We ran r²SCAN+rVV10 on As2Ba2Si [P2_1/c] and found that its ratio of bulk modulus to shear modulus is 1.58, its longitudinal speed of sound is 3.90 km s⁻¹, its shear wave velocity is 2.28 km s⁻¹, its vm is 2.53 km s⁻¹, its ΘD is 241 K and its minimum lattice thermal conductivity is 0.48 W m⁻¹ K⁻¹. When B8Ir6Ta7 [P6/m] is calculated with r2SCAN, the DOS at EF is 0.34 per eV per atom. We ran r²SCAN+rVV10 on KSrGeCl5 [C2/c] and found that its energy above the ground-state hull is 102 meV/atom, its cohesive energy is 3.65 eV/atom and its volumetric mass density is 2.53 g/cc. When Rb2SrCeO4 [P2/m] is calculated with r2SCAN, the slope of Eg versus pressure is 3.2 meV/GPa, the calculated slope of Eg versus the natural logarithm of volume is -0.22 eV, the calculated dE_g^dir/d ln V is -0.36 eV and the bulk modulus B is 69.2 GPa. We ran r2SCAN on MgIrSn [P4/nmm] and found that its Vzz(Mg) is -0.51 ×10²¹ V/m², its Mg quadrupolar asymmetry parameter ηQ is 0.00, its magnitude of the Mg quadrupole coupling constant is 2.47 MHz, its highest zero-field quadrupole resonance frequency of the Mg nuclei is 0.742 MHz, its Vzz(Sn) is -11.2 ×10²¹ V/m² and its Sn quadrupolar asymmetry parameter ηQ is 0.00. We ran r²SCAN+rVV10 shifted to the HSE06 gap on AsFSe2Sr [P4/nmm] and found that its refractive index for 589 nm light polarised normal to the c axis is 1.20 and its index of refraction along c at a wavelength of 589 nm is 2.83. We ran r2SCAN on Co5Ti4Zr [P4/mmm] and found that its absorptive part of the interband relative permittivity at 0.5 eV is 44, its absorptive part of the interband relative permittivity at 0.75 eV is 27, its absorptive part of the interband relative permittivity at 1 eV is 13, its absorptive part of the interband relative permittivity at 1.25 eV is 11, its absorptive part of the interband relative permittivity at 1.5 eV is 15 and its absorptive part of the interband relative permittivity at 2 eV is 20. We ran r2SCAN on Rh2PtCu [I-4m2] and found that its Vzz(Cu) is 0.89 ×10²¹ V/m², its Cu quadrupolar asymmetry parameter ηQ is 0.00, its magnitude of the Cu quadrupole coupling constant is 4.74 MHz and its highest zero-field quadrupole resonance frequency of the Cu nuclei is 2.37 MHz. When CoLaTa [P4/nmm] is calculated with r2SCAN, the calculated electronic band gap is 0.00 eV. When B3Ru2 [P6_3/mmc] is calculated with r2SCAN, the elastic stiffness constant C11 is 496 GPa, the elastic stiffness constant C12 is 206 GPa, the elastic stiffness constant C13 is 167 GPa, the elastic stiffness constant C33 is 839 GPa and the elastic stiffness constant C44 is 203 GPa. We ran r2SCAN on Sc4MgPd2Zn [R-3m] and found that its V/N is 19.0 Å^3/atom. When Ba3O9Sb2Sr [P-3m1] is calculated with r²SCAN shifted to the HSE06 gap, the refractive index for 589 nm light polarised normal to the c axis is 2.00 and the index of refraction along c at a wavelength of 589 nm is 2.01. When Fr2H5Mn [I4mm] is calculated with HSE06, the calculated direct gap Eg^dir is 3.16 eV and the calculated electronic band gap Eg with SOC included is 3.06 eV. We ran r²SCAN+U on F6FrInNi [Imma] and found that its energy above the ground-state hull is 0.0 meV/atom, its volumetric mass density is 5.50 g/cc and its DFT+SOC formation energy is -2.735 eV/atom. We ran r²SCAN+rVV10 on C6O2F4 [P21/c] and found that its elastic stiffness constant C11 is 20.8 GPa, its elastic stiffness constant C12 is 10.4 GPa, its elastic stiffness constant C13 is 11.5 GPa, its elastic stiffness constant C22 is 25.2 GPa, its elastic stiffness constant C23 is 11.3 GPa and its elastic stiffness constant C33 is 22.1 GPa. We ran r²SCAN+rVV10 on Ni2Se3Sn [R-3m] and found that its absorptive part of the interband relative permittivity at 3 eV is 11 and its absorptive part of the interband relative permittivity at 5 eV is 6.0.